Calculated properties

| compound | symmetry | theory | remark | onset of direct absorption at 1 per μm [eV] | computed onset above band gap [eV] | onset of direct absorption at 10 per μm [eV] | direct absorption at 589 nm [per μm] | efficiency of an ideal solar cell 0.5 μm thick by direct absorption [%] |
|---|---|---|---|---|---|---|---|---|
| KAgThS3 | Cmcm | r2SCAN+rVV10 shifted to the HSE06 gap | - | 3.60 | 0.25 | 3.92 | 0.00 | 1.0 |
| NiC4O4·6H2O | P21/c | r2SCAN+U+rVV10 shifted to the HSE06 gap | - | 4.99 | 0.53 | 5.45 | 0.00 | 0.0 |
| triclinic C₁₄H₁₈Cl₂N₂Pd | P1̄ | r2SCAN+rVV10 shifted to the HSE06 gap | - | 4.49 | 0.39 | 5.27 | 0.00 | 0.0 |
| monoclinic Ba₇Sr₅W₄N₁₆ | P2₁ | r2SCAN shifted to the HSE06 gap | - | 3.32 | 0.10 | 3.66 | 0.00 | 2.1 |
| triclinic C₁₄H₁₄OSe | P1̄ | r2SCAN+rVV10 shifted to the HSE06 gap | - | 4.42 | 0.05 | 4.59 | 0.00 | 0.0 |
| orthorhombic Mg₂BN₂Cl | Pbca | r2SCAN shifted to the HSE06 gap | - | 6.11 | 1.06 | 6.70 | 0.00 | 0.0 |
| monoclinic Ba₃Fe₂Ta₆O₂₁ | C2/c | r2SCAN+U shifted to the HSE06 gap | - | 3.91 | 0.19 | 4.59 | 0.00 | 0.1 |
| triclinic Hg₂Mo₂O₇ | P1̄ | r2SCAN shifted to the HSE06 gap | - | 3.25 | 0.22 | 3.63 | 0.00 | 2.4 |
| monoclinic CuFeAlO₄ | P2₁ | r2SCAN+U shifted to the HSE06 gap | - | 3.27 | 0.04 | 3.31 | 0.00 | 2.2 |
| monoclinic RbC₂O₂ | C2/m | r2SCAN shifted to the HSE06 gap | - | 4.49 | 0.29 | 4.83 | 0.00 | 0.0 |
| C6H6IKO4S | P21/c | r2SCAN+rVV10 shifted to the HSE06 gap | - | 4.68 | 0.01 | 4.84 | 0.00 | 0.0 |
| triclinic C₉H₁₂N₂O₃S | P1̄ | r2SCAN+rVV10 shifted to the HSE06 gap | - | 3.85 | 0.04 | 4.04 | 0.00 | 0.2 |
| C4H5IN4O2 | P-1 | r2SCAN+rVV10 shifted to the HSE06 gap | - | 3.51 | 0.10 | 3.56 | 0.00 | 1.2 |
| monoclinic V₂O₃(SeO₃)₂ | P2₁/c | r2SCAN+rVV10 shifted to the HSE06 gap | - | 3.45 | 0.14 | 3.53 | 0.00 | 1.5 |
| trigonal CsSrLaBr₆ | P3̄1c | r2SCAN+rVV10 shifted to the HSE06 gap | - | 5.94 | 0.06 | 6.02 | 0.00 | 0.0 |
| orthorhombic MgZnSnO₄ | Imma | r2SCAN shifted to the HSE06 gap | - | 4.00 | 0.07 | 4.89 | 0.00 | 0.0 |
| triclinic C₈H₁₄F₂O₅ | P1̄ | r2SCAN+rVV10 shifted to the HSE06 gap | - | 7.69 | 0.08 | 8.32 | 0.00 | 0.0 |
| tetragonal Rb₂UOCl₅ | I4mm | r2SCAN+U shifted to the HSE06 gap | - | 4.49 | 0.80 | 5.30 | 0.00 | 0.1 |
| rhombohedral Cd₃SnCl₈ | R3̄m | r2SCAN+rVV10 shifted to the HSE06 gap | - | 4.26 | 0.92 | 4.70 | 0.00 | 0.0 |
| SmCoB5O10 | P21/c | r2SCAN+U shifted to the HSE06 gap | 4f levels left out | 5.85 | 0.83 | 7.77 | 0.00 | 0.0 |
| Er(ClO4)3 | P63/m | r2SCAN shifted to the HSE06 gap | 4f levels left out | 7.59 | 0.32 | 7.90 | 0.00 | 0.0 |
| K3Cr(O2)4 | I-42m | r2SCAN shifted to the HSE06 gap | - | 4.00 | 0.07 | 4.31 | 0.00 | 0.0 |
| tetragonal Ba₂YHO₃ | P4/nmm | r2SCAN shifted to the HSE06 gap | - | 5.19 | 0.61 | 5.39 | 0.00 | 0.0 |
| monoclinic C₄H₁₆In₂N₂S₇Sb₂ | C2/c | r2SCAN+rVV10 shifted to the HSE06 gap | - | 3.75 | 0.09 | 4.01 | 0.00 | 0.4 |